First-principles data

[r2SCAN+rVV10] TiAl(101) on HfSi(111) (FeB structure) (remark: this method failed its lab check): interface separation energy = 3.04 J m⁻², W_adh (upper limit 2 × metal surface energy) = 3.04 J m⁻², contact angle (CA) = 61 deg
[r2SCAN+rVV10] Au(001) on WO3(001) (monoclinic tungsten trioxide structure) (remark: this method failed a lab check: a work of adhesion's change between two substrates): interface separation energy = 0.50 J m⁻², W_adh (upper limit 2 × metal surface energy) = 0.50 J m⁻², contact angle (CA) = 130 deg
[r2SCAN+rVV10] P-3m1 silver subfluoride (01-11) on Fm-3m nickel disilicide (111): work of separation per unit area = 1.76 J m⁻², shortest interfacial contact distance = 1.66 Å, contact potential difference Φ(Ag2F) − Φ(NiSi2) = 0.08 eV
[r2SCAN+rVV10] Fm-3m magnesium sulfide (100) on Pnma antimony selenide (100): work of separation per unit area = 0.31 J m⁻², shortest interfacial contact distance = 2.74 Å, interface dipole potential = 0.07 eV